Calculated properties

orthorhombic Fe2W3O12, element: Li by r2SCAN+U => theoretical specific capacity for lithium insertion 62 mAh/g
Lu2HfSnS6 (C2/m), elements: Lu and Sn by r2SCAN+rVV10 => ΔE for the lowest-energy Lu↔Sn site swap 0.54 eV
La3Cu3Bi4 (I-43d) by HSEsol => computed Eg^dir 0.59 eV, calculated density 9.71 g/cm3, formation energy with respect to competing phases -37 meV atom⁻¹
RuO2 (Pa-3), (100)-oriented surface by r²SCAN => vacuum work function 5.21 eV; vs expt.: RuO2 (P42/mnm): work function 4.95 eV (uniformly oxidised above 600 C)
Na2CdGeO4 (I-42m) by r²SCAN => volume per atom 14.3 Å³ per atom
CaUO4 (R-3m), ion: O, by: vacancy, directions: 3 by HSE06 (on a learned potential's structures, which DFT didn't relax again where its forces were small, with any size correction from that potential's own relaxations, and in HSE06's lattice) => HSE06 migration energy for three-dimensional vacancy-mediated O diffusion 4.09 eV
Pr2Ge2O7 (Fd-3m) by r²SCAN => volume per atom 12.2 Å³ per atom
Ge7As5 (Pbam) by HSE => computed E_gap 1.77 eV
Ta2Co3Ga (P6_3/mmc), (11-20)-oriented surface by r²SCAN => vacuum work function 4.46 eV
Ag2MgGeTe4 (I-42m) by r2SCAN+rVV10 => computed E_gap 0.35 eV
Ag16AuTa15O48 (R-3) by r2SCANh => volume per atom 12.0 Å³ per atom
Ba2ScZrO5F (P4mm) by HSE => computed Eg^dir 4.77 eV, calculated density 5.78 g/cm3, formation energy with respect to competing phases 39 meV atom⁻¹
SrHgO2 (R-3m) by HSE => net magnetic moment μ 0.00 Bohr magnetons per atom
Ca3Mg2Cu2As4 (P-3m1) by r²SCAN => net magnetic moment μ 0.00 Bohr magnetons per atom
KNa2Cu2AgP2 (P-3m1) by r²SCAN => electronic contribution to the dielectric constant from r2SCAN 9.25
TlGaTe2 (I-42d) by r2SCAN+rVV10 => formation energy per atom -0.36 eV atom⁻¹
ScNb5C6 (C2/m) by r²SCAN => calculated density 7.08 g/cm3, formation energy with respect to competing phases -6 meV atom⁻¹, cohesive energy Ec 7.54 eV atom⁻¹, electronic DOS g(EF) 0.29 per eV per atom
Pb31BiTe32 (Pm-3m) by r2SCAN+rVV10 => G 23 GPa, elastic modulus (E) 59 GPa
ScCuSb (P6_3mc), (11-22)-oriented surface by GGA-PBEsol => surface energy σ 1.27 J/m^2
LaBi2O4I (P4/mmm) by r2SCAN+rVV10 => incompressibility 71 GPa
Mg2Sc2Sn2O9 (P-3c1) by r²SCAN => volume per atom 11.5 Å³ per atom
NaLiSiB3 (R-3m) by r²SCAN => calculated density 1.80 g/cm3, formation energy with respect to competing phases 27 meV atom⁻¹, cohesive energy Ec 4.49 eV atom⁻¹
AcRhSi3 (P4/nmm) by r²SCAN => formation energy per atom -0.66 eV atom⁻¹
Mg2CdBe2Te5 (Cc) by r2SCAN+rVV10, without spin-orbit coupling, averaged at 300 K, over all directions => mean hole effective mass mh* 0.84 m_e
LiNiCuSi (F-43m), (331)-oriented surface, no spin by r²SCAN => surface energy σ 1.30 J/m^2
IrGe (Pnma), (011)-oriented surface by r²SCAN => ΔE_ads of undissociated H2O at the r²SCAN level -0.41 eV
Cu2SiS3 (Cmc21) by HSE => computed E_gap 2.40 eV; vs expt.: Cu2SiS3 (phase not stated): band gap 2.56 eV
YFe2Ga2B (P4/mmm) by r²SCAN => net magnetic moment μ 0.00 Bohr magnetons per atom
Zn(OH)Cl (Pbca) by r2SCAN+rVV10 => EST(h⁺) 0.59 eV, hole polaron level above the VBM 2.29 eV
PtTh2N2 (P-3m1) by r2SCAN+rVV10 => calculated density 11.73 g/cm3, formation energy with respect to competing phases 60 meV atom⁻¹, cohesive energy Ec 7.34 eV atom⁻¹
Sr3Ga3Ge2TaO14 (P321) by DD-RSH-CAM with spin-orbit coupling => computed difference between the lowest direct and fundamental band gaps (E_dir − Eg) in DD-RSH-CAM 0.08 eV
Cs3GdSc2O6 (C2/m) by r²SCAN => volume per atom 17.1 Å³ per atom